DFT results

cubic MgPtIn in F4̄3m; RPA@r²SCAN; formation energy per atom: -0.61 eV/atom
trigonal NaFeO₆Br in P312, on the lattice of NaFeO6I; r2SCAN; maximum atom-resolved spin moment: 1.843 Bohr magnetons
PbHg4S3Se2 in C2/m; PBEsol; electronic density of states near the Fermi level (within about 0.2 eV): 0.179 states/eV per atom
orthorhombic LiSb₃O₄F₂ in Amm2; PBEsol; volume: 15.6 Å³/atom